Computed values

A (010)-oriented surface of Cs2K2O4Os (space group C2/m, monoclinic) (6.4 Å thin film) was studied in r2SCAN+D3(BJ), where its magnetization M equals 0.2 μ_B/atom. Within r2SCAN+D3(BJ)-ATM, Al2O7V2 (space group C2/c, monoclinic) is found to have a magnetization M of 0.2 μ_B/atom. Within r2SCAN, Ag2GaTi (space group P4/mmm, tetragonal) is found to have a magnetization M of 0.3 μ_B/atom. A (10-10) slab of Cd2Pr (ca. 9 Å thick) was studied in LDA, where its magnetization M equals 0.9 μ_B/atom. A (100)-oriented surface of CaCoGe2Pd (space group I-4m2, tetragonal) (4.1 Å thin film) was studied in PBEsol, where its magnetization M equals 0.0 μ_B/atom. Within r2SCAN-L, Fe2NiB (space group Pnma) is found to have a magnetization M of 1.1 μ_B/atom. Within HISS, Ag3Ni5 (space group Cmmm, orthorhombic) is found to have a magnetization M of 0.6 μ_B/atom. CoFe2Se4 (space group C2/m, monoclinic) was studied in BEEF-vdW, where its magnetization M equals 0.4 μ_B/atom. FeHf2N2 (space group I4/mmm, tetragonal) was studied in HSE06, where its magnetization M equals 0.3 μ_B/atom. A (0001) slab of Al4Ir2Mn (ca. 13 Å thick, in the ordered crystal's own setting, outermost Al sites occupied by In) was studied in HSE03, where its magnetization M equals 0.5 μ_B/atom. A (0001)-oriented surface of Fe2Ni7 (space group P-31m, trigonal) (18.1 Å thin film) was studied in HSE06 (remark: doubtful: the cells may be in different spin or electronic states, so their differences needn't come from the stated change), where its magnetization M equals 1.3 μ_B/atom. Within PBEsol, NdP2Ru2 (space group I4/mmm, tetragonal) (remark: not the ground state) is found to have a magnetization M of 0.7 μ_B/atom. A two-dimensional crystal of Br6Mg2Ni (space group C2/m, monoclinic) (number of layers: 2) was studied in LDA, where its magnetization M equals 0.2 μ_B/atom. Within PBEsol, a (001)-oriented surface of ScSiSm (space group I4/mmm, tetragonal) (7.8 Å thin film) is found to have a magnetization M of 2.0 μ_B/atom. Within PBEsol, a (110) slab of FeGeMn2 (approximately 8 Å thick, with V on the outermost Mn sites) is found to have a magnetization M of 0.6 μ_B/atom. Within HISS, a (10-11)-oriented surface of Fe2Sb3 (space group R-3c, rhombohedral) (7.8 Å thin film) is found to have a magnetization M of 1.0 μ_B/atom.